Computed values

According to PBEsol on HSE06 geometries, the point defect Ni_Mg in rock-salt magnesium oxide (charge 0, spin 1, about Oh symmetry, nucleus: O with 5 Mg at 2.10 Å and 1 Ni at 2.11 Å, 2.11 Å from the atom with the most spin, mean of 6 alike) has a Fermi contact hyperfine coupling a_iso of ¹⁷O of -19.0 MHz, a ¹⁷O dipolar hyperfine coupling T (A∥ = a_iso + 2T) of -6.49 MHz, a ¹⁷O quadrupolar coupling constant C_Q of -2.10 MHz and a Voronoi spin population of the atom of 0.068 electrons.
At the r²SCAN on HSE06 geometries level, Be on Ga's site in beta-Ga2O3 (C2/m) (charge +1, spin 1, on the Ga site with 4 O at a mean 1.84 Å, about C1 symmetry, nucleus: O with 1 Be at 1.79 Å and 2 Ga at 2.15 to 2.18 Å, with the most spin) (remark: a lower, rearranged state exists; in a test radical the isotropic part was over 25% off the all-electron value) shows a Fermi contact hyperfine coupling a_iso of ¹⁷O of -52.7 MHz and a ¹⁷O dipolar hyperfine coupling T (A∥ = a_iso + 2T) of -60.7 MHz.
According to r²SCAN on HSE06 geometries, the La_Zr–F_O center in ZrSiO₄ (zirconium silicate) (I4₁/amd, No. 141) (charge +1, spin 1/2, about C1 symmetry, nucleus: O with 1 Si at 1.66 Å and 2 Zr at 2.21 to 2.30 Å, 2.26 Å from the atom with the most spin) (remark: the defect's images may have set the spin's place; in a test radical the isotropic part was over 25% off the all-electron value) has a Fermi contact hyperfine coupling a_iso of ¹⁷O of -64.6 MHz and a ¹⁷O dipolar hyperfine coupling T (A∥ = a_iso + 2T) of -55.2 MHz.
At the r²SCAN on HSE06 geometries level, Os on Si's site in α-quartz SiO2 (P3221) (charge -1, spin 3/2, about C2 symmetry, nucleus: O with 1 Si at 1.60 Å and 1 Os at 1.93 Å, 1.93 Å from the atom with the most spin, mean of 2 alike) (remark: in a test radical the isotropic part was over 25% off the all-electron value) shows a Fermi contact hyperfine coupling a_iso of ¹⁷O of -6.49 MHz and a ¹⁷O dipolar hyperfine coupling T (A∥ = a_iso + 2T) of 4.91 MHz.
At the DFT-HSE06 level, the Ga_Zr–Cl_O center in baddeleyite (zirconia) (charge +1, spin 1/2, on the O site with 3 Zr at a mean 2.09 Å, about C1 symmetry, nucleus: O with 2 Zr at 2.05 to 2.11 Å and 1 O at 2.26 Å, with the most spin) (remark: this charge is never the stable one) shows a Fermi contact hyperfine coupling a_iso of ¹⁷O of -52.9 MHz, a ¹⁷O dipolar hyperfine coupling T (A∥ = a_iso + 2T) of -101 MHz, a ¹⁷O quadrupolar coupling constant C_Q of -11.3 MHz, a η_Q of 0.26, a Voronoi spin population of the atom of 0.644 electrons and a s contribution to the site's PAW-sphere spin magnetisation of 0.011 electrons.
According to r²SCAN on HSE06 geometries, the Hᵢ–W_Hf center in ordered Hf₀.₅Zr₀.₅O₂ (Pc, No. 7) (polar orthorhombic phase, Hf and Zr in alternate (001) planes, charge -1, spin 1, about C1 symmetry, nucleus: O with 2 Zr at 2.01 to 2.14 Å, 1 W at 2.05 Å and 1 H at 2.30 Å, 2.05 Å from the atom with the most spin) (remark: in a test radical the isotropic part was over 25% off the all-electron value) has a Fermi contact hyperfine coupling a_iso of ¹⁷O of -9.60 MHz and a ¹⁷O dipolar hyperfine coupling T (A∥ = a_iso + 2T) of 3.18 MHz.
At the DFT-HSE06 level, Mn on Al's site in α-Al2O3 (R-3c) (charge 0, spin 2, about C1 symmetry, nucleus: O with 3 Al at 1.83 to 1.94 Å and 1 Mn at 1.96 Å, 1.96 Å from the atom with the most spin) shows a Fermi contact hyperfine coupling a_iso of ¹⁷O of -8.86 MHz, a ¹⁷O dipolar hyperfine coupling T (A∥ = a_iso + 2T) of -1.04 MHz, a ¹⁷O quadrupolar coupling constant C_Q of 2.24 MHz, a η_Q of 0.41, a Voronoi spin population of the atom of 0.065 electrons and a s contribution to the site's PAW-sphere spin magnetisation of 0.004 electrons.
At the r²SCAN on HSE06 geometries level, the W_Hf–Lu_Hf center in baddeleyite-type hafnium oxide (charge 0, spin 1/2, about C1 symmetry, nucleus: O with 1 W at 1.92 Å, 1 Hf at 2.10 Å and 1 Lu at 2.32 Å, 1.92 Å from the atom with the most spin) (remark: in a test radical the isotropic part was over 25% off the all-electron value) shows a Fermi contact hyperfine coupling a_iso of ¹⁷O of -2.85 MHz and a ¹⁷O dipolar hyperfine coupling T (A∥ = a_iso + 2T) of -6.67 MHz.